Computed values

1. wurtzite AlN [P6₃mc, no. 186], Ag incorporated on the Al sublattice, charge -1, spin 1/2, about C3v symmetry, nucleus: N with 3 Al at 1.81 to 1.84 Å and 1 Ag at 2.18 Å, 3.49 Å from the atom with the most spin, mean of 3 alike: HSE06 integrated p spin density inside the atomic PAW sphere 0.045 electrons
2. GaAs [F-43m, no. 216], O_i at the 30° As-core Shockley partial, Burgers vector 1/6⟨112⟩, line along ⟨110⟩, glide plane (111), core structure: glide set, with its core atoms paired along the line, one defect per 16.0 Å of line: dielectric-dependent r²SCAN hybrid on r²SCAN geometries (remark: the same calculation in r2SCAN missed its lab check in Si) dislocation binding energy of the defect with charge 0, positive if attractive 0.83 eV